DFT results

K4H3F [I4/mmm], (100) surface, 11.0 Å film
functional: DFT-r2SCAN
conduction band minimum below the vacuum level: 0.38 eV

LaYBC2 [I4mm], (100) surface, 7.5 Å film
functional: HSE12
conduction band minimum below the vacuum level: 3.66 eV

RbLiCl2 [Cmcm], (100) surface, 6.1 Å film
functional: DFT-PBEsol
conduction band minimum below the vacuum level: 1.62 eV

MgV₂Cl₆ [C2/m, No. 12], freestanding sheet, 2L
functional: SCAN+rVV10
remark: not the ground state
conduction band minimum below the vacuum level: 2.80 eV

MgS₂ [Pa3̄, No. 205], (001)-oriented surface, 12.1 Å slab
functional: mTASK
conduction band minimum below the vacuum level: 2.07 eV

InAl3Sb4 [Cm], (010) surface, 4.4 Å film
functional: DFT-HSE06
conduction band minimum below the vacuum level: 3.50 eV

CsNaPo [P4/nmm, No. 129], (100)-oriented surface, 5.4 Å slab
functional: DFT-r2SCAN
conduction band minimum below the vacuum level: 1.20 eV

Ga₆P₅As [P31m, No. 157], (101̄0)-oriented surface, 5.8 Å slab
functional: HISS
conduction band minimum below the vacuum level: 4.34 eV

Mg₂C [Fm3̄m, No. 225], (110)-oriented surface, 15.3 Å slab
functional: SCAN
conduction band minimum below the vacuum level: 3.25 eV

Ruddlesden-Popper Ba₂ZrO₄ [I4/mmm, No. 139], (100)-oriented surface, 6.3 Å slab
functional: DFT-PBEsol
conduction band minimum below the vacuum level: 1.28 eV

Ba₂HfSe₄ [I4/mmm, No. 139], (100)-oriented surface, 12.8 Å slab
functional: BEEF-vdW
conduction band minimum below the vacuum level: 3.88 eV

In₃Ga₂As₂Sb₃ [R3m, No. 160], (112̄0)-oriented surface, 4.4 Å slab
functional: DFT-PBEsol
conduction band minimum below the vacuum level: 3.77 eV

Mg2ZnO3 [Cmmm], (010) surface, 6.4 Å film
functional: r²SCAN+rVV10
conduction band minimum below the vacuum level: 2.58 eV

MgH₂OCl₂ [Pnma, No. 62], (001)-oriented surface, 16.9 Å slab
functional: v2-sregTM
conduction band minimum below the vacuum level: 3.64 eV

Pb₅S₂I₆ [C2/m, No. 12], freestanding sheet, 2L
functional: rVV10
conduction band minimum below the vacuum level: 4.15 eV

ZnBr₂, Va_Zn (q = 0) in a sheet, supercell of 36 atoms
functional: HISS
conduction band minimum below the vacuum level: 5.30 eV